r2SCAN meta-GGA gives Zr2Ti5Co2Ni (space group P4/mbm) a zirconium electric field gradient (V_zz) of 5.10 ×10²¹ V/m², a η_Q(Zr) of 0.94, an absolute value of eQV_zz/h at the zirconium nucleus of 21.7 MHz, a frequency of the uppermost Zr NQR line of 5.79 MHz, a cobalt electric field gradient (V_zz) of 7.06 ×10²¹ V/m² and a η_Q(Co) of 0.22.

r2SCAN+rVV10 predicts that FrGdZnTe3 (space group Cmcm) has a zinc electric field gradient (V_zz) of -2.82 ×10²¹ V/m², a η_Q(Zn) of 0.44, an absolute value of eQV_zz/h at the zinc nucleus of 8.33 MHz and a frequency of the uppermost Zn NQR line of 2.41 MHz.

r2SCAN+rVV10 gives Rb2Pa2UTe6 (space group C2/m) a rubidium electric field gradient (V_zz) of -3.00 ×10²¹ V/m², a η_Q(Rb) of 0.09, an absolute value of eQV_zz/h at the rubidium nucleus of 9.67 MHz and a frequency of the uppermost Rb NQR line of 4.84 MHz.

r2SCAN+rVV10 gives FrCuMgSe2 (space group Cmme) a magnesium electric field gradient (V_zz) of 0.63 ×10²¹ V/m², a η_Q(Mg) of 0.55, an absolute value of eQV_zz/h at the magnesium nucleus of 3.02 MHz, a frequency of the uppermost Mg NQR line of 0.861 MHz, a selenium electric field gradient (V_zz) of 5.64 ×10²¹ V/m² and a η_Q(Se) of 0.62.

r2SCAN meta-GGA predicts that V3Zn3N (space group Fd-3m) has a vanadium electric field gradient (V_zz) of -2.45 ×10²¹ V/m², a η_Q(V) of 0.49, an absolute value of eQV_zz/h at the vanadium nucleus of 3.08 MHz, a frequency of the uppermost V NQR line of 0.644 MHz, a nitrogen electric field gradient (V_zz) of -0.08 ×10²¹ V/m² and a η_Q(N) of 0.00.

r2SCAN meta-GGA gives PdPt3Ge4 (space group Pm) a palladium electric field gradient (V_zz) of 2.75 ×10²¹ V/m², a η_Q(Pd) of 0.74, an absolute value of eQV_zz/h at the palladium nucleus of 43.9 MHz and a frequency of the uppermost Pd NQR line of 12.1 MHz.

r2SCAN meta-GGA gives ZrFe4Cu (space group F-43m) a zirconium electric field gradient (V_zz) of 0.00 ×10²¹ V/m², an iron electric field gradient (V_zz) of -7.10 ×10²¹ V/m², a η_Q(Fe) of 0.00 and a copper electric field gradient (V_zz) of 0.00 ×10²¹ V/m².

r2SCAN+rVV10 predicts that C18H17ClO2S (space group P-1) has a sulfur electric field gradient (V_zz) of -19.3 ×10²¹ V/m², a η_Q(S) of 0.14, an absolute value of eQV_zz/h at the sulfur nucleus of 32.5 MHz, a frequency of the uppermost S NQR line of 16.3 MHz, a chlorine electric field gradient (V_zz) of 34.6 ×10²¹ V/m² and a η_Q(Cl) of 0.14.

r2SCAN+rVV10 predicts that C7H3N4I (space group P21) has an iodine electric field gradient (V_zz) of 129 ×10²¹ V/m², a η_Q(I) of 0.14, an absolute value of eQV_zz/h at the iodine nucleus of 2139 MHz and a frequency of the uppermost I NQR line of 639 MHz.

r2SCAN+U gives MnRhVO6 (space group P-31c) a manganese electric field gradient (V_zz) of -0.84 ×10²¹ V/m², a η_Q(Mn) of 0.21, an absolute value of eQV_zz/h at the manganese nucleus of 6.69 MHz, a frequency of the uppermost Mn NQR line of 1.99 MHz, a rhodium electric field gradient (V_zz) of -4.16 ×10²¹ V/m² and a η_Q(Rh) of 0.02.

r2SCAN meta-GGA predicts that Ti6CuAl (space group P-6m2) has a copper electric field gradient (V_zz) of 0.84 ×10²¹ V/m², a η_Q(Cu) of 0.08, an absolute value of eQV_zz/h at the copper nucleus of 4.45 MHz, a frequency of the uppermost Cu NQR line of 2.23 MHz, an aluminum electric field gradient (V_zz) of -0.29 ×10²¹ V/m² and a η_Q(Al) of 0.65.

r2SCAN meta-GGA gives HfNbZn2 (space group P4/mmm) a hafnium electric field gradient (V_zz) of 16.1 ×10²¹ V/m², a η_Q(Hf) of 0.00, an absolute value of eQV_zz/h at the hafnium nucleus of 1308 MHz, a frequency of the uppermost Hf NQR line of 280 MHz, a niobium electric field gradient (V_zz) of 5.35 ×10²¹ V/m² and a η_Q(Nb) of 0.00.

r2SCAN+rVV10 predicts that Ag3Sc3ZrTe8 (space group R-3m) has a silver electric field gradient (V_zz) of 0.56 ×10²¹ V/m², a η_Q(Ag) of 0.95, a scandium electric field gradient (V_zz) of -0.68 ×10²¹ V/m², a η_Q(Sc) of 0.03, an absolute value of eQV_zz/h at the scandium nucleus of 3.60 MHz and a frequency of the uppermost Sc NQR line of 0.772 MHz.

r2SCAN meta-GGA predicts that Ge(PO4)F (space group Pnma) has a fluorine electric field gradient (V_zz) of 17.1 ×10²¹ V/m² and a η_Q(F) of 0.28.

r2SCAN meta-GGA predicts that Y3CuGa3 (space group C2/m) has a copper electric field gradient (V_zz) of 3.47 ×10²¹ V/m², a η_Q(Cu) of 0.21, an absolute value of eQV_zz/h at the copper nucleus of 18.4 MHz and a frequency of the uppermost Cu NQR line of 9.29 MHz.

r2SCAN meta-GGA predicts that Ra2YRuO6 (space group Fm-3m) has a radium electric field gradient (V_zz) of 0.58 ×10²¹ V/m², a η_Q(Ra) of 0.00, an yttrium electric field gradient (V_zz) of -0.014 ×10²¹ V/m², a η_Q(Y) of 0.00, a ruthenium electric field gradient (V_zz) of 0.031 ×10²¹ V/m² and a η_Q(Ru) of 0.00.